Compound; Space group; Method; Plasma frequency [eV]; rms band velocity at the Fermi level [×10⁵ m/s]; Figure of merit ρ0λ [×10⁻¹⁶ Ω m²]; Lowest Drude plasma frequency [eV]; Maximum Drude plasma frequency [eV]; ρλ product along the best axis [×10⁻¹⁶ Ω m²]
TiNi4Zn5; P4/mmm; r²SCAN; 4.05; 4.17; 13.9; 3.91; 4.31; 13.7